Task: estimate the CHGNet 0.3.0 (machine-learned potential) result for the (110) surface of L10 FePd (space group P4/mmm) (9.4 Å film).
Answer: γ_surf 0.89 J m⁻²

Q: What does GGA-PBEsol give for neutral hydrogen at an interstitial site (Hᵢ) in ordered W₀.₂₅Mo₀.₇₅ (space group P4/mmm, no. 123) (periodic cell with 32 atoms)?
A: The largest atomic shift in the host crystal is 0.087 Å.

Q: What does GGA-PBEsol give for a film with its surfaces parallel to the (101) planes of Hg (thickness ~12 Å, Cd replacing the outermost Hg atoms)?
A: The electronic density of states near the Fermi level (within about 0.2 eV) is 0.306 states/eV per atom.

Q: What does GGA-PBEsol give for GaAlAsN (space group Cm, no. 8)?
A: The theoretical density is 4.908 g/cm^3, the average nearest-neighbour interatomic distance is 2.066 Å, the lattice constant a is 6.183 Å, the b-axis lattice constant is 10.58 Å, the c lattice constant is 5.763 Å and the angle β between the conventional lattice vectors a and c is 90.47 deg.